DFT results

HISS gives the (10-11) face of hexagonal tungsten dinitride (WN2) (P6422, hexagonal) (slab thickness = 15.8 Å) (remark: doubtful: it includes the strain energy of another functional's geometry) a surface energy σ of 1.79 J m-2.
EAM (force field) predicts that tetragonal AuPt2Fe(110) surface (P4/mmm, tetragonal) (slab thickness = 7.8 Å) has a surface energy σ of 1.99 J m-2.
DFT-PBEsol gives rhombohedral Pb4MgS2Se3(11-20) surface (R3m, rhombohedral) (slab thickness = 4.2 Å) (remark: doubtful: the cells may differ in a second way, such as a distortion that only some of them made, so their differences needn't come from the stated change) a surface energy σ of 0.25 J m-2.
PET-OMat-S (machine-learned potential) gives tetragonal InPt2Mg(100) surface (I4/mmm, tetragonal) (slab thickness = 6.2 Å) a surface energy σ of 1.03 J m-2.
DFT-HSE06 predicts that tetragonal In2Au2Ca(100) surface (I4/mmm, tetragonal) (slab thickness = 4.3 Å) (remark: doubtful: it includes the strain energy of another functional's geometry) has a surface energy σ of 0.73 J m-2.
PET-OMAD-S (machine-learned potential) gives the (010) surface of AuAsTe (Cm) (6.0 Å film) a surface energy σ of 0.43 J m-2.
r2SCAN+SOC gives trigonal ZrHfCSb(11-20) surface (P-3m1, trigonal) (slab thickness = 8.5 Å) (remark: doubtful: it includes the strain energy of another functional's geometry) a surface energy σ of 1.71 J m-2.
DFT-PBEsol predicts that orthorhombic AlPtCa(100) surface (Pnma, orthorhombic) (slab thickness = 10.6 Å) has a surface energy σ of 1.34 J m-2.
DFT-HSE06 predicts that the (001) face of monoclinic niobium sesquioxide (Nb2O3) (C2/c, monoclinic) (slab thickness = 9.2 Å) (remark: doubtful: it includes the strain energy of another functional's geometry) has a surface energy σ of 1.84 J m-2.
DFT-PBEsol predicts that orthorhombic CoZrSi3(100) surface (Cmmm, orthorhombic) (slab thickness = 5.7 Å) has a surface energy σ of 2.10 J m-2.
SevenNet-0 (machine-learned potential) predicts that tetragonal Au3Zr2Mg(101) surface (P4/mmm, tetragonal) (slab thickness = 11.9 Å) has a surface energy σ of 1.19 J m-2.
DFT-r2SCAN predicts that tetragonal Al4ZnIr5(101) surface (P4/mmm, tetragonal) (slab thickness = 11.7 Å) has a surface energy σ of 2.95 J m-2.
DFT-PBEsol predicts that the (110) face of orthorhombic strontium tin oxide (SrSnO3) (Cmcm, orthorhombic) (slab thickness = 6.1 Å) has a surface energy σ of 1.11 J m-2.
MS1 gives hexagonal IrCsS2(11-20) surface (P63/mmc, hexagonal) (slab thickness = 9.4 Å) (remark: doubtful: it includes the strain energy of another functional's geometry) a surface energy σ of 0.55 J m-2.
DFT-PBEsol predicts that tetragonal AlPtCoIr(110) surface (P4mm, tetragonal) (slab thickness = 5.9 Å) has a surface energy σ of 2.35 J m-2.
DFT-HSE06 gives orthorhombic W4TaTi3(100) surface (Cmm2, orthorhombic) (slab thickness = 7.9 Å) (remark: doubtful: it includes the strain energy of another functional's geometry) a surface energy σ of 2.96 J m-2.